Simulation summary

DFT (r2SCAN) gives a Zn atom (bonded to 4 O; 2.28 Å from the defect) at an O vacancy (charge 0; the missing O was bonded to 2 In and 2 Zn; nearest metals Zn at 1.4 Å, In at 1.8 Å, Zn at 2.3 Å, In at 3.1 Å and Zn at 3.2 Å) in amorphous phase of In-Ga-Zn-O with 1:3:2 cation stoichiometry (remark: not checked against measurements; a learned potential made the glass; with the core hole its sign may differ) an initial-state Zn 1s binding-energy shift (relative to its element's mean in the defect-free film) of 0.73 eV and an initial-state Zn 1s binding-energy shift (relative to the same atom without the defect) of 0.43 eV. DFT (r2SCAN) predicts that a Zn atom (bonded to 4 O and 1 H; to 5 O without the defect; 1.80 Å from the defect) at interstitial H (charge -1; as H on metal; nearest metals Zn at 1.7 Å, Zn at 1.8 Å, Zn at 2.9 Å, Zn at 3.0 Å and Ga at 3.1 Å) in amorphous Ga-Zn-O with Ga:Zn = 1:5 (remark: not checked against measurements; a learned potential made the glass; usually not the lowest form at this charge; without the cell's charged background, about 0.2 eV higher per unit of positive charge; with the core hole its sign may differ) has an initial-state Zn 1s binding-energy shift (relative to its element's mean in the defect-free film) of 0.23 eV and an initial-state Zn 1s binding-energy shift (relative to the same atom without the defect) of 0.22 eV. DFT (r2SCAN) predicts that a Zn atom (bonded to 4 O; 2.40 Å from the defect) at interstitial H (charge -1; as a hydroxyl; nearest metals Zn at 2.4 Å, Zn at 2.5 Å, Zn at 2.5 Å, Ga at 2.5 Å and Zn at 2.9 Å) in amorphous In-Ga-Zn oxide (In:Ga:Zn = 1:1:2) (remark: not checked against measurements; a learned potential made the glass; it may ionize in a larger cell; metals trap two of the electrons, and in HSE06 such forms are almost never as stable as charge +1; without the cell's charged background, about 0.2 eV higher per unit of positive charge; with the core hole its sign may differ) has an initial-state Zn 1s binding-energy shift (relative to its element's mean in the defect-free film) of 0.22 eV and an initial-state Zn 1s binding-energy shift (relative to the same atom without the defect) of 0.20 eV. DFT (r2SCAN) predicts that a Zn atom (bonded to 5 O; to 4 O without the defect; 3.45 Å from the defect) at an O vacancy with one H 4.6 Å away (charge -1; as H on metal; the missing O was bonded to 3 In and 1 Zn; the metals nearest to the vacant site are In at 1.7 Å, In at 2.3 Å, In at 2.5 Å, In at 2.5 Å and Zn at 3.5 Å) in amorphous In-Zn oxide (In:Zn = 1:1) (remark: not checked against measurements; a learned potential made the glass; it may ionize in a larger cell; metals trap two of the electrons, and in HSE06 such forms are almost never as stable as charge +1; without the cell's charged background, about 0.2 eV higher per unit of positive charge; with the core hole its sign may differ) has an initial-state Zn 1s binding-energy shift (relative to its element's mean in the defect-free film) of -0.81 eV and an initial-state Zn 1s binding-energy shift (relative to the same atom without the defect) of -0.55 eV. DFT (r2SCAN) predicts that a Zn atom (bonded to 4 O; 3.52 Å from the defect) at interstitial H (charge +1; as a hydroxyl; nearest metals Zn at 2.2 Å, Zn at 2.4 Å, Ga at 2.4 Å, In at 2.7 Å and Zn at 2.8 Å) in amorphous In-Ga-Zn oxide (In:Ga:Zn = 1:3:6) (remark: not checked against measurements; a learned potential made the glass; without the cell's charged background, about 0.2 eV higher per unit of positive charge; with the core hole its sign may differ) has an initial-state Zn 1s binding-energy shift (relative to its element's mean in the defect-free film) of 0.48 eV and an initial-state Zn 1s binding-energy shift (relative to the same atom without the defect) of 0.04 eV. DFT (r2SCAN) predicts that a Zn atom (bonded to 3 O and 1 H; to 5 O without the defect; 1.91 Å from the defect) at an O vacancy holding one H (charge +1; as H on metal; the missing O was bonded to 2 Ga and 2 Zn; nearest metals Ga at 2.2 Å, Zn at 2.4 Å, Ga at 2.4 Å, Zn at 2.6 Å and Ga at 3.5 Å) in amorphous Ga-Zn-O with Ga:Zn = 2:1 (remark: not checked against measurements; a learned potential made the glass; without the cell's charged background, about 0.2 eV higher per unit of positive charge; with the core hole its sign may differ) has an initial-state Zn 1s binding-energy shift (relative to its element's mean in the defect-free film) of 0.86 eV and an initial-state Zn 1s binding-energy shift (relative to the same atom without the defect) of 0.66 eV. DFT (r2SCAN) gives a Zn atom (bonded to 4 O; 3.39 Å from the defect) at an O vacancy (charge 0; the missing O was bonded to 1 In and 3 Zn; nearest metals Zn at 1.5 Å, Zn at 1.7 Å, Zn at 1.8 Å, In at 2.8 Å and In at 2.9 Å) in amorphous In-Zn oxide (In:Zn = 1:2) (remark: not checked against measurements; a learned potential made the glass; with the core hole its sign may differ) an initial-state Zn 1s binding-energy shift (relative to its element's mean in the defect-free film) of 0.04 eV and an initial-state Zn 1s binding-energy shift (relative to the same atom without the defect) of -0.03 eV. DFT (r2SCAN) predicts that a Zn atom (bonded to 4 O; 3.52 Å from the defect) at an O vacancy holding two H (charge +2; as one H on metal and a hydroxyl; the missing O was bonded to 1 In and 2 Zn; nearest metals Zn at 1.7 Å, In at 2.1 Å, Zn at 2.5 Å, In at 3.4 Å and In at 3.5 Å) in amorphous In-Zn-O with In:Zn = 2:1 (remark: not checked against measurements; a learned potential made the glass; without the cell's charged background, about 0.2 eV higher per unit of positive charge; with the core hole its sign may differ) has an initial-state Zn 1s binding-energy shift (relative to its element's mean in the defect-free film) of -0.20 eV and an initial-state Zn 1s binding-energy shift (relative to the same atom without the defect) of 0.10 eV. DFT (r2SCAN) predicts that a Zn atom (bonded to 4 O; 3.78 Å from the defect) at interstitial H (charge +1; as a hydroxyl; nearest metals Zn at 2.2 Å, Zn at 2.5 Å, In at 2.7 Å, In at 2.8 Å and Zn at 2.8 Å) in amorphous In-Zn oxide (In:Zn = 1:3) (remark: not checked against measurements; a learned potential made the glass; without the cell's charged background, about 0.2 eV higher per unit of positive charge; with the core hole its sign may differ) has an initial-state Zn 1s binding-energy shift (relative to its element's mean in the defect-free film) of -0.14 eV and an initial-state Zn 1s binding-energy shift (relative to the same atom without the defect) of 0.04 eV. DFT (r2SCAN) predicts that a Zn atom (with a share of the trapped electrons; neighbours O at 1.93, 2.03 and 2.35 Å; nearest metal Zn at 2.45 Å; 1.66 Å from the defect) at an O vacancy holding one H (charge -1; as H on metal; the missing O was bonded to 1 Ga and 3 Zn; nearest metals Zn at 1.7 Å, Ga at 1.9 Å, Zn at 1.9 Å, Zn at 2.0 Å and Zn at 3.5 Å) in amorphous Ga-Zn oxide (Ga:Zn = 1:2) (remark: not checked against measurements; a learned potential made the glass; it may ionize in a larger cell; metals trap two of the electrons, and in HSE06 such forms are almost never as stable as charge +1; without the cell's charged background, about 0.2 eV higher per unit of positive charge; with the core hole its sign may differ) has an initial-state Zn 1s binding-energy shift (relative to its element's mean in the defect-free film) of 0.32 eV and an initial-state Zn 1s binding-energy shift (relative to the same atom without the defect) of 0.83 eV. DFT (r2SCAN) predicts that a Zn atom (bonded to 5 O; to 4 O without the defect; 3.97 Å from the defect) at an O vacancy with one H 3.1 Å away (charge -1; as H on metal; the missing O was bonded to 1 In, 2 Ga and 1 Zn; the metals nearest to the vacant site are Zn at 1.6 Å, In at 2.0 Å, Ga at 2.3 Å, In at 3.2 Å and Ga at 3.4 Å) in low-density a-InGaZnO₄ (ρ = 5.24 g/cm³) (remark: not checked against measurements; a learned potential made the glass; it may ionize in a larger cell; metals trap two of the electrons, and in HSE06 such forms are almost never as stable as charge +1; without the cell's charged background, about 0.2 eV higher per unit of positive charge; with the core hole its sign may differ) has an initial-state Zn 1s binding-energy shift (relative to its element's mean in the defect-free film) of -0.35 eV and an initial-state Zn 1s binding-energy shift (relative to the same atom without the defect) of -0.28 eV. DFT (r2SCAN) predicts that a Zn atom (neighbours O at 1.89, 1.90, 1.91 and 2.26 Å; nearest metal Zn at 2.89 Å; 2.17 Å from the defect) at interstitial H (charge +1; as a hydroxyl; nearest metals Zn at 2.2 Å, Zn at 2.4 Å, Zn at 2.4 Å, Zn at 2.7 Å and In at 2.7 Å) in amorphous In-Zn-O with In:Zn = 1:5 (remark: not checked against measurements; a learned potential made the glass; includes a lasting rearrangement of the glass; without the cell's charged background, about 0.2 eV higher per unit of positive charge; with the core hole its sign may differ) has an initial-state Zn 1s binding-energy shift (relative to its element's mean in the defect-free film) of 0.46 eV and an initial-state Zn 1s binding-energy shift (relative to the same atom without the defect) of 0.87 eV. DFT (r2SCAN) gives a Zn atom (bonded to 4 O and 1 H; to 4 O without the defect; 1.85 Å from the defect) at interstitial H (charge -1; as H on metal; nearest metals In at 1.8 Å, Zn at 1.9 Å, In at 2.8 Å, Zn at 2.9 Å and In at 2.9 Å) in amorphous In-Zn-O with In:Zn = 5:1 (remark: not checked against measurements; a learned potential made the glass; usually not the lowest form at this charge; without the cell's charged background, about 0.2 eV higher per unit of positive charge; with the core hole its sign may differ) an initial-state Zn 1s binding-energy shift (relative to its element's mean in the defect-free film) of 0.35 eV and an initial-state Zn 1s binding-energy shift (relative to the same atom without the defect) of 0.16 eV.